Computed values

r²SCAN+rVV10 with HSE06 band edges gives trigonal Ti2O(0001) on orthorhombic SrZnO2(001) (remark: this method failed a lab check: a barrier's change between two metals on one substrate) an electron barrier of 0.72 eV and a hole barrier of 3.14 eV. r²SCAN+rVV10 predicts that I4/mcm Fe2B(101) on Cmcm TlI(010) has a shortest distance across of 2.72 Å and an interface dipole of 0.55 eV. r²SCAN with HSE06 band edges predicts that an YIr contact on 3C-SiC(001) (remark: this method failed its lab check) has an electron barrier of 0.43 eV and a hole barrier of 1.79 eV. r2SCAN gives largely disordered MoTl deposited on a-HfO2, with 4.5 O/nm² at the interface (remark: a learned potential made the glass) a work function of the parted electrode of 4.435 eV. r²SCAN+rVV10 with HSE06 band edges gives Fd-3m LaPt2(100) on C2/m As2Te3(001) (remark: this method failed a lab check: a barrier's change between two metals on one substrate) an electron barrier of 0.20 eV and a hole barrier of 0.46 eV. r²SCAN+rVV10 predicts that cubic InSb(110)/tetragonal HgCdTe2(100) [zincblende (110)], lattice match 4 has a work of separation of 0.44 J/m², a shortest distance across of 2.65 Å and an interface dipole of -0.15 eV. r2SCAN predicts that a ScRh3 contact on BeTe(001) has an interface energy of 0.26 J/m². r²SCAN with HSE06 band edges predicts that a Ti3AlC2 contact on GaN(0001) (remark: this method failed its lab check) has an electron barrier of 2.15 eV and a hole barrier of 1.01 eV. r²SCAN with hybrid band edges predicts that GaN with an a-P0.9La0.1O2.4 overlayer (remark: a learned potential made the glass; this method failed a lab check: barrier for electrons) has an electron barrier of 5.162 eV. r²SCAN+rVV10 predicts that trigonal Ge2As2Te5(0001)/tetragonal Sr4P2O(001) has a work of separation of 0.55 J/m², a shortest distance across of 3.39 Å and an interface dipole of 1.12 eV. HSE06 predicts that cubic AlP(110)/tetragonal AgAlS2(110), lattice match 2 (remark: this method missed its lab check) has a valence offset (film less substrate) of 0.26 eV and a conduction offset (film less substrate) of -0.67 eV. r²SCAN+rVV10 with HSE06 band edges predicts that pyrochlore Gd2Ti2O7(110)/orthorhombic BaMgF4(010) (remark: 4f levels left out) has a valence offset (film less substrate) of 2.48 eV and a conduction offset (film less substrate) of -2.49 eV. r²SCAN+rVV10 with HSE06 band edges predicts that cubic ZrN(100) on zircon-type HfSiO4(110) (remark: this method failed a lab check: a barrier's change between two metals on one substrate) has an electron barrier of 1.86 eV and a hole barrier of 5.43 eV. r²SCAN with hybrid band edges predicts that amorphous Nb0.6Hf0.4O1.4N0.6 on 4H-SiC (remark: a learned potential made the glass) has a hole barrier of 0.929 eV. r2SCAN gives chlorine in an interstitial site at the Si0.5Ge0.5(001)/C49-TiSi2(010) interface (1.62 x 10^14 cm^-2) (remark: the Fermi level reaches a band edge; a lone dopant may differ; an idealized interface; this method failed its lab check) a shift of the electron barrier (doped less clean) of 0.16 eV. r2SCAN gives a Ti4P3 contact on 3C-SiC(001) an interface energy of 2.45 J/m².